DFT results

MoSe2, sheet, two layers, turned 180°, Se over Se; PBE+D2; ionization potential (IP): 5.31 eV
Cd1 Hg2 S4 Zn1 (Pm), periodic 3/3 multilayer; PW91; electron band mass: 0.07 m_e
Pt1 Se2, isolated sheet, 2L, θ = 0°, Se aligned over a deeper Se atom; LDA; electron affinity (EA): 4.80 eV
Ge1 S2 (Ibam); PBE+D3(BJ); electron band mass: 0.62 m_e
Ag2 Cu1 Li1 Ti4 (P4mm), periodic 1/1 multilayer; r²SCAN+D3(BJ); volume per atom: 16.0 Å³/atom
NbW (Pm-3m), 1 + 1 superlattice; MACE-MPA-0 (machine-learned potential); volume per atom: 17.1 Å³/atom
NbCoPtAl (Pmmm); MACE-MPA-0 (machine-learned potential); ΔHf: -0.46 eV per atom
SnSb2Se2Te2, sheet, two layers, parallel, Te over Sn; PBE+D3(BJ); a-axis lattice constant: 4.168 Å; average nearest-neighbor distance: 2.924 Å; z_max − z_min of the atomic positions: 24.25 Å; distance between the centres of the two layers: 13.64 Å
Mo2 S1 Se1 Te2 (P3m1); HSE06; calculated E_gap: 0.81 eV
CoO2, sheet; LDA+U; net magnetization: 0.33 μB per atom
Bi2 Ge1 Se1 Te3, isolated sheet; HSE06; calculated direct band gap: 0.775 eV
Rb2SnCdI6 (P4/m); AM05; mh* (harmonic average over directions): 0.321 m_e
Co3 Ge1 Si1 (P-6m2), periodic 1/1 multilayer; GGA-PBE; mean density of states in a window of roughly ±0.4 eV centred on EF: 0.963 states/eV per atom; near-EF spin polarization: -33.88 %; largest local magnetic moment (spin contribution): 0.793 μB
Al2AsPS4Se4 (P2), 1 + 1 superlattice; PET-MAD-S 1.6+D3(BJ) (machine-learned potential); ΔHf: -0.56 eV per atom
YNbO4 (P2/c); MACE-MPA-0 (machine-learned potential); bulk modulus B0: 143 GPa
Mo1 S2, isolated sheet, bilayer, 180° twist, S on top of Mo; HSE06; calculated E_gap: 1.78 eV